First-principles data

Crystal  Space group  Case  Functional  MLIP-based SCPH anharmonicity σ at T = 300 K excluding zero-point fluctuations
CsCu3S2  P-3m1  temperature: 300  PET-MAD, anharmonic (SCPH), on a structure that the potential relaxed and DFT didn't  0.29